DFT results

r2SCAN meta-GGA predicts that the (10-14) surface of Ti3VO6 (R-3) has a surface energy of 1.3 J/m^2. r2SCAN+rVV10 gives the (112) surface of ErZrNi (Pnma) (no spin) a surface energy of 1.8 J/m^2. r2SCAN+U predicts that TiNbO₃ (R3̄) (remark: the magnetic order is undecided) has a net spin moment of 0.0 μB per atom. r2SCAN meta-GGA gives the (112) surface of SrCaCu2Al (Imm2) a surface energy of 0.8 J/m^2. r2SCAN meta-GGA gives Be₁₀AlCl₃F₂₀ (C2) a STH binding energy of 2.33 eV and an ε_STH − ε_VBM of 3.93 eV. r2SCAN+rVV10 predicts that Ca₈Cd₇As₆Se₆ (Pm) has an average volume per atom of 25 A^3/atom. r2SCAN+rVV10 gives Li₂Si₄O₉ (Pbcn) a net spin moment of 0.0 μB per atom. r2SCAN meta-GGA predicts that a (120)-oriented Ti₉O₂N₈ surface (P1̄) has a surface energy of 1.4 J/m^2. r2SCAN meta-GGA gives Nb₁₀ZnAl₄ (I4/m) a net spin moment of 0.3 μB per atom. DFT (PBEsol) gives the (111) surface of Mn3ZnB4 (Pmmm) a surface energy of 2.3 J/m^2. r2SCAN+rVV10 gives MgGa₃Sb₈O₁₆N (P2) a ρ_calc of 6.09 g/cm³, an energy above the convex hull of competing phases of 73 meV/atom and a cohesion energy of 4.43 eV per atom. r2SCAN+rVV10 gives ordered Ba₀.₃₇₅Ca₀.₆₂₅Te (R3̄m) a formation energy from the elements of -2.0 eV per atom.